We ran DFT-HSE06 on the C interstitial at SiO2/4H-SiC interfaces on the two polar faces (SiO2/4H-SiC interface #2 (C-face, (000-1)), 2.2 Å on the amorphous SiO2 side, neighbours 2 O + 1 Si for q = +2 and 1 O + 2 Si for q = -2) (remark: one site in one model; a metastable level; includes a wider rearrangement of the stack; this method missed its lab check; includes rebonding) and found that its optical charge-transition level from charge +2 to +1, relative to the 4H-SiC VBM is 2.03 eV, its lattice relaxation energy following the vertical +2 → +1 transition is 1.25 eV and its ΔQ = (Σ mi ΔR_i²)^½ between charge states +2 and +1 is 12.5 amu^½ Å.